{"formula": "Al6PtY", "sg": "P4/mmm, No. 123", "xc": "r2SCAN", "Re ε_r at 633 nm wavelength": -0.22, "optical dielectric constant (imaginary part, 633 nm)": 25}
{"formula": "SrAuSn4", "sg": "Cmcm", "xc": "r2SCAN", "Re ε_r at 633 nm wavelength": -6.7, "optical dielectric constant (imaginary part, 633 nm)": 27}
{"formula": "Zr2HfSi2", "sg": "P4/mbm, No. 127", "xc": "r2SCAN", "Re ε_r at 633 nm wavelength": 5.2, "optical dielectric constant (imaginary part, 633 nm)": 20}
{"formula": "Sc2Ca2Si2O", "sg": "I4/mmm, No. 139", "xc": "r2SCAN", "Re ε_r at 633 nm wavelength": 6.0, "optical dielectric constant (imaginary part, 633 nm)": 11}
{"formula": "Ni11Sc3Si4", "sg": "P63/mmc, No. 194", "xc": "r2SCAN", "Re ε_r at 633 nm wavelength": -6.6, "optical dielectric constant (imaginary part, 633 nm)": 21}
{"formula": "Nb2Sc3C4", "sg": "C2/m, No. 12", "xc": "r2SCAN", "Re ε_r at 633 nm wavelength": 5.9, "optical dielectric constant (imaginary part, 633 nm)": 17}
{"formula": "Hf6AlSn", "sg": "P4/mmm", "xc": "r2SCAN", "Re ε_r at 633 nm wavelength": -3.2, "optical dielectric constant (imaginary part, 633 nm)": 21}
{"formula": "NiMoB", "sg": "P21/m, No. 11", "xc": "r2SCAN", "Re ε_r at 633 nm wavelength": 6.0, "optical dielectric constant (imaginary part, 633 nm)": 32}